crystal; symmetry; system; theory; remark; result
Si4GeSn3; Cm; +1% uniaxial strain along [100]; GGA-PBEsol; -; "density of states N(E) averaged over approximately EF ± 0.2 eV 0.038 states/eV per atom; elastic strain energy 0.771 meV per atom; uniaxial stress (+ tensile, − compressive) 0.999 GPa"
PbSnSe3; -; isolated sheet, +2.4% uniaxial strain in its plane, at right angles to a shortest lattice vector, other dimensions held; rev-vdW-DF2; -; "average nearest-neighbor distance 2.797 Å; vertical height h between the lowest and highest atoms 7.126 Å; min. Se–1NN distance 2.776 Å; longest Se–X distance (X = first-shell neighbor) 2.851 Å"
KScAu2Al2; Cm; -; GGA-PBE; -; mean Sc-site bond distance (CN = 16) 3.416 Å
HfZrSe4; C2/m; +1.5% biaxial strain in the (100) plane, other dimensions held; PBE+D3(BJ); -; theoretical min. direct gap 0.224 eV
W2S3Te; P3m1; -; GW (G₀W₀@LDA); -; theoretical min. direct gap 1.530 eV
arsenic pentafluoride; I4/m; +0.5% biaxial strain in the (001) plane; GW (G₀W₀@PBE); -; theoretical min. direct gap 7.888 eV
Na2TaNbO6; R3; +0.5% uniaxial strain along [0001]; HSE06@PBE; -; theoretical min. direct gap 4.577 eV
CoPt3Si8; R-3m; -; BLYP; doubtful: it includes the strain energy of another functional's geometry; formation enthalpy -0.23 eV per atom